{"formula": "Ba2YPaO6", "sg": "P21/c", "case": "species: CO2", "xc": "r²SCAN", "energy release (−ΔE) on reactive uptake of CO2 [eV per molecule]": 2.20, "gravimetric CO2 uptake in the first step [%]": 12.7}